Q: What does r2SCAN+rVV10 give for SbAs [P213]?
A: The formation energy is 0.04 eV/atom.

Task: estimate the r2SCAN+rVV10 result for Mg4Al6Te13 [I-43m].
Answer: formation energy -0.57 eV/atom

Q: What does DFT-r2SCAN give for ThHfO4 [P2/c]?
A: The shear modulus is 79 GPa and the Young's modulus is 207 GPa.

Task: estimate the DFT-r2SCAN result for PdAl2Se3 [Cc].
Answer: theoretical least direct gap 1.17 eV

Task: estimate the DFT-PBEsol result for Ru4AlSi3 [Im-3m].
Answer: shear modulus 126 GPa and Young's modulus 326 GPa

Experimentally, CuO (C2/c) has an ionisation energy of 5.3 eV.
Q: What does r2SCAN+U+rVV10 give for the (001) surface of CuO [P-1]?
A: The ionization potential is 5.58 eV.

Task: estimate the DFT-r2SCAN result for SnV2O6 [C2/m].
Answer: magnetic moment 0.00 μB/atom

Task: estimate the the study of a defect (r2SCAN+rVV10, against HSE06's band edges) result for Al_Sn in Li2Sn3O7 [P-1].
Answer: defect's formation energy in mid-gap, under the growth that favours it 1.31 eV

Task: estimate the DFT-HSE06 result for Ba5Zn3O [P4/mmm].
Answer: theoretical band gap 0.00 eV

Task: estimate the the study of a defect (r2SCAN+rVV10, along one configuration coordinate) result for S_Cl in Si2PNCl2 [P3].
Answer: room-temperature width of the acceptor's emission band 0.46 eV and defect's Huang-Rhys factor 10.2

Q: What does DFT-r2SCAN give for the (10-13) surface of Pt3AgSn6 [P-3m1]?
A: The surface energy is 0.52 J/m2.

Task: estimate the DFT-HSE06 result for MgSi(BO3)2 [R-3].
Answer: theoretical least direct gap 8.05 eV

Q: What does DFT-r2SCAN give for cubic Laves phase ThIr2?
A: The magnetic moment is 0.00 μB/atom.

Task: estimate the DFT-HSE06 result for Ag5InTe4 [P-42m].
Answer: theoretical band gap 0.00 eV

Task: estimate the a learned potential, on a structure that the potential relaxed and DFT didn't result for YTi8O6 [P2/m].
Answer: volume by a learned potential, on a structure that it relaxed and DFT didn't 12.70 Å³ per atom, formation energy by a learned potential, on a structure that it relaxed and DFT didn't -2.314 eV per atom and energy above rivals by a learned potential, on a structure that it relaxed and DFT didn't 87 meV per atom

Q: What does r2SCAN+rVV10 give for ZrTiIn2Si3Te [Cmcm]?
A: The bulk modulus is 65 GPa.

Q: What does r2SCAN+U give for Na2Ni2Mo3O12 [P212121]?
A: The formation energy is -1.91 eV/atom.

Q: What does DFT-r2SCAN give for Hf3HgB5 [P-3m1]?
A: The volume is 11.8 Å³/atom.

Q: What does DFT-r2SCAN give for the (1 1 0) surface of half-Heusler TiNiSb?
A: The adsorption energy of H by r2SCAN is -0.88 eV, the adsorption energy of N by r2SCAN is -1.85 eV and the adsorption energy of H less that of N by r2SCAN is 0.97 eV.

Q: What does DFT-r2SCAN give for the (10-11) surface of LaAg35 [P-6m2]?
A: The surface energy is 0.94 J/m2.

Q: What does DFT-r2SCAN give for the (0 1 1) surface of SrZn2 [Imma]?
A: The surface energy is 0.54 J/m2.

Q: What does DFT-r2SCAN give for Ag7(SeO4)4 [Pm]?
A: The density is 5.59 g/cm³, the energy above competing phases is 24 meV/atom, the cohesive energy is 3.31 eV/atom and the states at Fermi level is 0.17 per eV per atom.

Q: What does DFT-r2SCAN give for LiCu6O8 [Pc]?
A: The volume is 10.6 Å³/atom.

Task: estimate the the study of doping limits (r2SCAN+rVV10, against HSE06's band edges) result for ScInSe2 [P63/mmc].
Answer: p-type doping limit above the valence-band top -0.82 eV and n-type doping limit below the conduction-band bottom 0.60 eV

Task: estimate the DFT-r2SCAN result for dinickel boride (Ni2B) [Cmce].
Answer: shear modulus 50 GPa and Young's modulus 140 GPa

Task: estimate the DFT-r2SCAN result for Sr3Pt2Cu [Pnma].
Answer: magnetic moment 0.00 μB/atom

Q: What does r2SCAN+rVV10 give for NiB36N36 [C2/m]?
A: The volume is 9.0 Å³/atom.

Task: estimate the r2SCAN+U result for the (010) surface of Mg10Ni3O16 [C2/m] (no spin).
Answer: surface energy 1.30 J/m2

Q: What does DFT-HSE06 give for KIn2VN4 [P3121]?
A: The theoretical least direct gap is 2.66 eV.

Q: What does DFT-r2SCAN give for Bi4Ga2O9 [P21/c]?
A: The magnetic moment is 0.00 μB/atom.

Q: What does DFT-r2SCAN give for the (1 0 0) surface of Cu2CdGe3S8 [P2]?
A: The surface energy is 0.61 J/m2.

Task: estimate the DFT-r2SCAN result for Nb3C2As [P63/mmc].
Answer: bulk modulus 223 GPa